## neodymium metaphosphate (NdP3O9) (C2221)
r2SCAN shifted to the HSE06 gap results
long-wavelength index of refraction: 1.61
ion-clamped dielectric constant: 2.61
index of refraction at 589 nm: 1.63
birefringence Δn at long wavelengths: 0.030
birefringence at 589 nm: 0.032
constringence: 75

## Mg3Ni3MnO8 (R-3m)
r2SCAN+U shifted to the HSE06 gap results
long-wavelength index of refraction: 2.00
ion-clamped dielectric constant: 3.98
index of refraction at 589 nm: 2.05
birefringence Δn at long wavelengths: 0.028
birefringence at 589 nm: 0.030
constringence: 25

## C5H10Br2O2 (P21/c)
r2SCAN+rVV10 shifted to the HSE06 gap results
long-wavelength index of refraction: 1.67
ion-clamped dielectric constant: 2.79
index of refraction at 589 nm: 1.69
birefringence Δn at long wavelengths: 0.100
birefringence at 589 nm: 0.108
constringence: 50

## K2PdBrF3 (Amm2)
r2SCAN shifted to the HSE06 gap results
long-wavelength index of refraction: 1.70
ion-clamped dielectric constant: 2.89
index of refraction at 589 nm: 1.74
birefringence Δn at long wavelengths: 0.207
birefringence at 589 nm: 0.245
energy at which direct absorption first reaches 1 per micrometre: 3.31 eV